First-principles data

According to HSE06 hybrid DFT, a vanadium-for-Ta substitution (site 5 of 7) in Ta₇WC₄ (space group Pm, no. 6) (1-in-14 replacement) has a DOS near EF (about ±0.4 eV) of 0.270 states/eV per atom.
According to r2SCAN meta-GGA, a Ta-for-Ru substitution in Ca₂Ru₂O₇ (space group I4₁/amd, no. 141) (1-in-8 replacement) has an energy of substitution of -7.22 eV.
According to r2SCAN meta-GGA, Sr₂Rh₄Sn₃Sb (space group C222, no. 21) has a lattice constant a of 6.472 Å, a lattice parameter b of 6.476 Å and a cell parameter along the c axis of 10.59 Å.
At the r2SCAN+rVV10 level, PbAt₂ (space group P6₃mc, no. 186) shows a lattice constant a of 4.608 Å, a cell parameter along the c axis of 14.54 Å, a mass density of 7.791 g/cm³, an avg. NN distance rNN of 3.313 Å and a mean interlayer d-spacing of 7.269 Å.
According to mBEEF, CaLa₂Ag₆ (space group P6/mmm, no. 191) (remark: doubtful: it includes the strain energy of another functional's geometry) has a ΔHf of -0.35 eV atom⁻¹.
At the PBEsol+D3 level, a sheet of InGa5TeSe5 (space group Cm) (1 layer) (remark: doubtful) shows an ionization potential of 5.41 eV.
At the HISS level, a neutral Li vacancy in LiZr3 (space group I4/mmm) (32-atom cell) shows a DOS near EF (about ±0.4 eV) of 0.911 states/eV per atom.
At the r2SCAN meta-GGA level, CaAuZn₃ (space group Cmcm, no. 63) shows a lattice constant a of 5.782 Å, a lattice parameter b of 11.48 Å, a cell parameter along the c axis of 5.772 Å, a mass density of 7.511 g/cm³, an avg. NN distance rNN of 2.666 Å and a shortest interatomic distance of 2.546 Å.
According to r2SCAN meta-GGA, MoNi5 (space group F-43m) has a DOS near EF (about ±0.4 eV) of 0.953 states/eV per atom.
According to HSE06 hybrid DFT, a Li-for-Ti substitution in 1T-titanium(IV) sulfide (1-in-9 replacement) (remark: doubtful: it includes the strain energy of another functional's geometry) has an energy of substitution of 5.82 eV.
At the MS1 level, Au4Ag3Sn2 (space group C2/m) (remark: doubtful: it includes the strain energy of another functional's geometry) shows a ΔHf of -0.09 eV atom⁻¹.
At the r2SCAN meta-GGA level, the LaZnAl (1 1 0) surface (space group C2/m, no. 12) (7.9-Å-thick slab) shows a surface energy σ of 1.37 J m⁻².
At the HISS+SOC level, the Cs₃IrH₆ (1 1 0) surface (space group Fm3̄m, no. 225) (6.3-Å-thick slab) shows a CBM depth below vacuum of 1.01 eV.
According to r2SCAN+rVV10, Mn₂AgAl₃ (space group P4/mmm, no. 123) has a DOS near EF (about ±0.4 eV) of 0.409 states/eV per atom, a degree of spin polarisation around EF of -11.10 % and a maximum local spin moment of 2.855 μ_B.
According to DFT (PBEsol), ZrTi2PdO (space group I4/mcm) has a DOS near EF (about ±0.4 eV) of 0.804 states/eV per atom.
At the SCAN+rVV10 level, Cu2BiF8 (space group C2/m) shows a magnetic moment per atom of 0.26 Bohr magnetons per atom.
At the DFT (PBEsol) level, a (001) surface slab of Mn₃P (approximately 9 Å thick, with Cr on the outermost Mn sites) (remark: doubtful) shows a calculated Eg of 0.00 eV.
According to r2SCAN meta-GGA, a neutral Al-on-Mg antisite (6-fold site) in Mg2GaAl3O8 (space group R3m) (56-atom cell, from the pure elements) has a defect formation enthalpy ΔHf of 1.10 eV.
At the WC level, the Al₃PAs₂ (0 1 0) surface (space group Imm2, no. 44) (11.9-Å-thick slab) shows an ionization potential of 5.32 eV.
At the DFT (PBEsol) level, Zr₄Co₃Rh₃Ni₆ (space group Fmmm, no. 69) shows a mass density of 9.449 g/cm³, an avg. NN distance rNN of 2.609 Å, a lattice constant a of 7.534 Å, a lattice parameter b of 7.598 Å, a cell parameter along the c axis of 14.77 Å and an average bond length from Rh to its 12 closest atoms of 2.686 Å.
At the PET-OMat-S+D3(BJ) (machine-learned potential) level, Sn2PtSe4S2 (space group C2/m) (remark: doubtful: it relaxed to a cell whose proportions differ from the given one's by over 8%) shows a volume of 22.6 Å3/atom.
According to PBEsol+DMFT, Ru substituting for S in beta-GaS (space group P63/mmc) (1 in 16) has a largest paramagnetic-state d-shell local moment at long times of 1.944 μ_B and a largest equal-time local magnetic moment of any d shell of 2.190 μ_B.
At the DFT (PBEsol) level, Ti3Ta4NbC4 (space group P3m1) shows a DOS near EF (about ±0.4 eV) of 0.676 states/eV per atom.
At the rVV10 level, neutral antisite Mo on the Ta sublattice (next to 6 Se) in TaMoSe₃Te (space group Pmm2, no. 25) (24-site supercell) (remark: doubtful: the cell's symmetry or starting geometry may have kept it from a lower structure) shows a DOS near EF (about ±0.4 eV) of 0.589 states/eV per atom.